Calculations on gaseous RhCp(CO)2 (10 Pa mixed with 100 Pa of N₂) with unimolecular rate theory on CCSD(T)//PBE0-D3(BJ) (remark: the same calculation in ωB97M-V missed its lab check on main-group rates; a ground state's spin is unsure) yield an upper bound on the total one-step unimolecular decomposition rate constant, as log10(k/s⁻¹), at 100 °C of -13.7, an upper bound on the total one-step unimolecular decomposition rate constant, as log10(k/s⁻¹), at 200 °C of -7.0, an upper bound on the total one-step unimolecular decomposition rate constant, as log10(k/s⁻¹), at 300 °C of -2.6, an upper bound on the total one-step unimolecular decomposition rate constant, as log10(k/s⁻¹), at 400 °C of 0.5 and a temperature at which the maximum estimate of the total one-step unimolecular dissociation rate reaches 0.01 s⁻¹ of 315 °C.

Calculations on gaseous RhI3 (10 Pa in 100 Pa of N2) with unimolecular rate theory on r2SCAN-D4//PBE0-D3(BJ) (remark: the same calculation in ωB97M-V missed its lab check on main-group rates; the fastest channel needs a change of spin, so may be far slower; a ground state's spin is unsure) yield an upper bound on the total one-step unimolecular decomposition rate constant, as log10(k/s⁻¹), at 100 °C of -11.5, an upper bound on the total one-step unimolecular decomposition rate constant, as log10(k/s⁻¹), at 200 °C of -6.7, an upper bound on the total one-step unimolecular decomposition rate constant, as log10(k/s⁻¹), at 300 °C of -3.7, an upper bound on the total one-step unimolecular decomposition rate constant, as log10(k/s⁻¹), at 400 °C of -1.6 and a temperature at which the maximum estimate of the total one-step unimolecular dissociation rate reaches 0.01 s⁻¹ of 380 °C.

Calculations on gaseous HfBr4 (10 Pa mixed with 100 Pa of N₂) with unimolecular rate theory on PBE0-D3(BJ) (remark: the same calculation in ωB97M-V missed its lab check on main-group rates) yield an upper bound on the total one-step unimolecular decomposition rate constant, as log10(k/s⁻¹), at 100 °C of -42.8, an upper bound on the total one-step unimolecular decomposition rate constant, as log10(k/s⁻¹), at 200 °C of -30.2, an upper bound on the total one-step unimolecular decomposition rate constant, as log10(k/s⁻¹), at 300 °C of -22.1 and an upper bound on the total one-step unimolecular decomposition rate constant, as log10(k/s⁻¹), at 400 °C of -16.7.

Calculations on gaseous PtF4 (10 Pa mixed with 100 Pa of N₂) with unimolecular rate theory on r2SCAN-D4//PBE0-D3(BJ) (remark: the same calculation in ωB97M-V missed its lab check on main-group rates; spin-orbit coupling is treated only roughly) yield an upper bound on the total one-step unimolecular decomposition rate constant, as log10(k/s⁻¹), at 100 °C of -30.5, an upper bound on the total one-step unimolecular decomposition rate constant, as log10(k/s⁻¹), at 200 °C of -21.0, an upper bound on the total one-step unimolecular decomposition rate constant, as log10(k/s⁻¹), at 300 °C of -15.0 and an upper bound on the total one-step unimolecular decomposition rate constant, as log10(k/s⁻¹), at 400 °C of -10.8.